DFT results

TiGa$_{7}$ (Fm$\bar{3}$m, #225)
functional: HSEsol
compression modulus: 86 GPa

In3GaAl2Sb6 (Cm), Cm order with 67% unlike pairs
functional: PET-MAD-S 1.6 (machine-learned potential)
compression modulus: 45 GPa

RuCo$_{5}$ (P$\bar{6}$2m, #189)
functional: GGA-PBEsol
compression modulus: 237 GPa

TiCo$_{3}$ (Pm$\bar{3}$m, #221), on the lattice of ZrCo3
functional: r²SCAN
remark: doubtful
compression modulus: 96 GPa

ZrGaCd$_{2}$ (I4/mmm, #139)
functional: PET-OMAD-S (machine-learned potential)
compression modulus: 87 GPa

Hf$_{3}$Co$_{4}$Ge$_{4}$ (Immm, #71)
functional: PET-OMat-S (machine-learned potential)
compression modulus: 168 GPa

In$_{3}$PAs$_{2}$ (P$\bar{3}$m1, #164)
functional: r²SCAN
compression modulus: 76 GPa

Cr$_{2}$ZnN (P6$_{3}$/mmc, #194)
functional: GGA-PBEsol
compression modulus: 170 GPa

Hf2PtS6 (R-3)
functional: r²SCAN+D3(BJ)
compression modulus: 37 GPa

Pt$_{7}$Ge (Fm$\bar{3}$m, #225)
functional: PET-OMat-S (machine-learned potential)
compression modulus: 219 GPa

Sr6CTeCl6 (P4/mmm)
functional: GAM
compression modulus: 30 GPa

trirutile Ta$_{2}$VO$_{6}$
functional: PET-OMat-S (machine-learned potential)
remark: not the ground state
compression modulus: 171 GPa

SnSb$_{4}$Se$_{7}$ (P$\bar{3}$m1, #164)
functional: r²SCAN+rVV10
compression modulus: 38 GPa

NbNi$_{2}$Ag$_{3}$Al$_{2}$ (P3m1, #156)
functional: PET-OMat-S (machine-learned potential)
compression modulus: 122 GPa

FeCoNi$_{4}$ (P2$_{1}$/m, #11)
functional: EAM (force field)
compression modulus: 167 GPa

MgLuNi$_{2}$P$_{2}$ (P$\bar{3}$m1, #164)
functional: r²SCAN
compression modulus: 114 GPa

Al$_{13}$P$_{2}$ (R$\bar{3}$m, #166)
functional: PET-MAD-S 1.6 (machine-learned potential)
compression modulus: 54 GPa

UAsSe (I4/mmm)
functional: SevenNet-l3i5 (machine-learned potential)
compression modulus: 85 GPa
experiment: UAsSe (P4/nmm): bulk modulus 99 GPa

Pd3PtNi6 (Cm), Cm order with 41% unlike pairs
functional: EAM (force field)
compression modulus: 171 GPa

RuNi$_{3}$Cu$_{2}$ (P3m1, #156)
functional: PET-OMat-S (machine-learned potential)
compression modulus: 191 GPa

NiWP2 (P63/mmc)
functional: HSE
compression modulus: 212 GPa

Ni2PdIn2 (P3m1)
functional: MACE-MPA-0 (machine-learned potential)
compression modulus: 102 GPa

TiVNb$_{2}$S$_{8}$ (P$\bar{3}$m1, #164)
functional: rVV10
compression modulus: 46 GPa

Cd2Hg3S3Se2 (Imm2)
functional: PET-OMAD-S (machine-learned potential)
compression modulus: 55 GPa

Zr3Co4Ge2Si2 (Immm)
functional: GGA-PBEsol
compression modulus: 187 GPa

Pd$_{4}$Cu$_{2}$InGa (I4/mmm, #139)
functional: PET-OMat-S (machine-learned potential)
compression modulus: 141 GPa

SrCo2NiF8 (P2/m)
functional: GGA-PBEsol
remark: not the ground state
compression modulus: 67 GPa

MgIr$_{2}$Al$_{2}$ (Pmmn, #59)
functional: PET-MAD-S 1.6 (machine-learned potential)
compression modulus: 135 GPa

Pb$_{3}$Sn$_{3}$Se$_{2}$Te$_{4}$ (C2/m, #12)
functional: PET-MAD-S 1.6 (machine-learned potential)
compression modulus: 33 GPa

Nb$_{2}$CuCS$_{2}$ (P3m1, #156)
functional: r²SCAN
compression modulus: 165 GPa

Hf3V4N7 (C2/m), on the lattice of Hf3Nb4N7
functional: MACE-MPA-0 (machine-learned potential)
compression modulus: 137 GPa

Cr$_{2}$AuSe$_{4}$ (Fd$\bar{3}$m, #227)
functional: PET-OMat-S (machine-learned potential)
compression modulus: 70 GPa